DFT results

Formula; Symmetry; System; Theory; Remark; Result
hexagonal IrRu; P-6m2; -; DFT (PBEsol); -; "density of states within about 0.2 eV of the Fermi energy 0.909 states/eV per atom; average Fermi velocity 5.324 10⁵ m/s"
orthorhombic CrN2Nb; Pmm2; -; DFT (PBEsol); -; "density of states within about 0.2 eV of the Fermi energy 0.453 states/eV per atom; average Fermi velocity 2.706 10⁵ m/s"
monoclinic Ge2NiSi2Zr; C2; constrained to the TiNiGe2Si2 lattice; r2SCAN meta-GGA; -; density of states within about 0.2 eV of the Fermi energy 0.440 states/eV per atom
monoclinic C3GePb4; Cm; -; DFT (PBEsol); -; density of states within about 0.2 eV of the Fermi energy 0.357 states/eV per atom
TiB; Pnma; +1% biaxial strain in the (001) plane; DFT (PBEsol); -; "density of states within about 0.2 eV of the Fermi energy 0.502 states/eV per atom; energy relative to the unstrained structure 2.806 meV/atom; average in-plane stress (tensile positive) 5.316 GPa"
Zr2HF; P-4m2; at 6 GPa; DFT (PBEsol); -; "density of states within about 0.2 eV of the Fermi energy 0.435 states/eV per atom; average Fermi velocity 3.379 10⁵ m/s"
FeMoAs2; Pmn21; -; r2SCAN meta-GGA; -; "density of states within about 0.2 eV of the Fermi energy 0.462 states/eV per atom; spin polarisation near the Fermi level -24.14 %; maximum local spin moment 2.419 Bohr magnetons"
CaCu5-type Cu5Y; -; -; DFT (PBEsol); doubtful: the average over energy may be far from the value at the Fermi level itself, and can even change the other way; density of states within about 0.2 eV of the Fermi energy 0.555 states/eV per atom
tetragonal O6Pb2SnTa; P4/mmm; -; LAK; -; density of states within about 0.2 eV of the Fermi energy 0.300 states/eV per atom
trigonal CGaGeV; P3m1; -; revPBE; -; "density of states within about 0.2 eV of the Fermi energy 0.618 states/eV per atom; spin polarisation near the Fermi level -9.79 %; maximum local spin moment 1.785 Bohr magnetons"
HfSiC2; Pmm2; -; DFT (PBE); -; "density of states within about 0.2 eV of the Fermi energy 0.368 states/eV per atom; average Fermi velocity 5.937 10⁵ m/s"
trigonal FeNiPt; P3m1; +2% (0001) biaxial strain; optB86b-vdW; -; "density of states within about 0.2 eV of the Fermi energy 0.965 states/eV per atom; average Fermi velocity 3.610 10⁵ m/s; spin polarisation near the Fermi level -60.97 %; maximum local spin moment 2.826 Bohr magnetons; energy relative to the unstrained structure 12.70 meV/atom; average in-plane stress (tensile positive) 7.523 GPa"
orthorhombic Ca3Ce3Sn2; Pmmm; -; DFT (PBE); -; "density of states within about 0.2 eV of the Fermi energy 2.219 states/eV per atom; spin polarisation near the Fermi level 52.57 %; maximum local spin moment 1.058 Bohr magnetons"
Pd2Si; Fm-3m; -; DFT (PBE); -; "density of states within about 0.2 eV of the Fermi energy 0.600 states/eV per atom; average Fermi velocity 5.552 10⁵ m/s"
cubic RuSi2; Fm-3m; -; DFT (PBE); -; density of states within about 0.2 eV of the Fermi energy 0.745 states/eV per atom
Sc3RuC4; Immm; -; r2SCAN meta-GGA; -; density of states within about 0.2 eV of the Fermi energy 0.316 states/eV per atom
orthorhombic CoNiSi2; Pmm2; -; DFT (PBE); -; "density of states within about 0.2 eV of the Fermi energy 0.371 states/eV per atom; average Fermi velocity 3.902 10⁵ m/s; spin polarisation near the Fermi level -25.51 %; maximum local spin moment 0.329 Bohr magnetons"
cubic titanium carbide; -; 9 GPa; DFT-LDA; -; "density of states within about 0.2 eV of the Fermi energy 0.151 states/eV per atom; average Fermi velocity 5.582 10⁵ m/s"
cubic erbium monosulfide; Fm-3m; uniaxially strained by +2.4% along [001], zero transverse strain; WC; not the ground state; "density of states within about 0.2 eV of the Fermi energy 7.585 states/eV per atom; average Fermi velocity 0.303 10⁵ m/s; spin polarisation near the Fermi level -97.53 %; maximum local spin moment 2.284 Bohr magnetons"
ferrous chloride; -; 2D form; r2SCAN meta-GGA; -; "density of states within about 0.2 eV of the Fermi energy 0.751 states/eV per atom; spin polarisation near the Fermi level -100 %; maximum local spin moment 3.614 Bohr magnetons"
simple cubic antimony; -; 4.5 GPa; WC; -; "density of states within about 0.2 eV of the Fermi energy 0.467 states/eV per atom; average Fermi velocity 16.16 10⁵ m/s"
hexagonal NbS4W; P-6m2; -0.5% (0001) biaxial strain; PBE+D3(BJ); -; "density of states within about 0.2 eV of the Fermi energy 0.417 states/eV per atom; energy relative to the unstrained structure 0.787 meV/atom; average in-plane stress (tensile positive) -1.383 GPa"
tetragonal Rh6TaW; P4/mmm; -; DFT-LDA; -; density of states within about 0.2 eV of the Fermi energy 0.604 states/eV per atom
trigonal platinum ditelluride; P-3m1; -; LDA (VWN); -; "density of states within about 0.2 eV of the Fermi energy 0.410 states/eV per atom; average Fermi velocity 5.804 10⁵ m/s"